Computed values

* Ba-substituted Pbca ZrO2 (antipolar orthorhombic), Ba/(all cations) = 6.25%, compensating O vacancy site fraction = 3.12%, zero stress, one Zr30Ba2O62 special quasirandom structure (SQS): LDA (remark: not checked against measurements) shortest edge of the pseudocubic cell 4.981 Å, middle edge of the pseudocubic cell 5.092 Å, longest edge of the pseudocubic cell 5.252 Å